First-principles data

At the r²SCAN molecular dynamics level, one impact of a neutral 50 eV Ar atom on F-terminated Si(100)-(2×1) (one F per dimer atom) (perpendicular incidence, impact site 0.1 Å from the centre of the largest hollow among the top atoms, path missing Si (1.2 Å below the top) by 1.89 Å and Si (2.5 Å below the top) by 0.15 Å, slab temperature 0 K, depth origin at the host's highest atom, increasing downward) (remark: one trajectory, not a mean) shows a potential energy change at 26.2 fs of 8.73 eV, a potential energy change at 31.1 fs of 21.04 eV, a potential energy change at 32.3 fs of 24.22 eV, a potential energy change at 84.7 fs of 17.80 eV, a potential energy change at 209.9 fs of 14.82 eV and a potential energy change at 377.9 fs of 14.05 eV.
According to r²SCAN molecular dynamics, one impact of a neutral 15 eV Ar atom on surface-chlorinated monoclinic HfO2(-111), Cl coverage 2.3 terminal + 6.9 bridging per nm² (incident along the normal, aimed at a point 0.1 Å from the highest Hf atom, on a line that passes 0.10 Å from Hf at the top and 1.27 Å from O 1.5 Å below the top, slab at 0 K, depths below the host's highest atom, negative above it) (remark: one trajectory, not a mean) has a potential energy change at 161.4 fs of 5.47 eV and a potential energy change at 203.4 fs of 6.01 eV.
According to r²SCAN molecular dynamics, one impact of a neutral 25 eV Ar atom on reconstructed clean β-Si3N4(0001) (along the normal, targeting a point 0.1 Å from the highest Si, on a line 0.10 Å from Si 0.6 Å below the top and 1.66 Å from N at the top, slab at 0 K, depths under the host's highest atom (negative = above)) (remark: one trajectory, not a mean) has a potential energy change at 1.2 fs of -0.02 eV, a potential energy change at 7.1 fs of 0.06 eV, a potential energy change at 13 fs of 0.81 eV, a potential energy change at 19.2 fs of 4.56 eV, a potential energy change at 25.2 fs of 14.45 eV and a potential energy change at 31.8 fs of 12.21 eV.